{"formula": "C28H26N4O4", "sg": "P-1", "xc": "r²SCAN+rVV10", "E_above_hull [meV atom⁻¹]": 207, "E_coh [eV atom⁻¹]": 5.08, "calculated density [g/cm^3]": 1.36}
{"formula": "Tl2PdICl3", "sg": "Amm2", "xc": "r²SCAN+rVV10", "nearest-neighbour bond length d(Pd–Cl) [Å]": 2.31, "nearest-neighbour bond length d(Pd–I) [Å]": 2.59, "nearest-neighbour bond length d(Tl–Cl) [Å]": 3.23}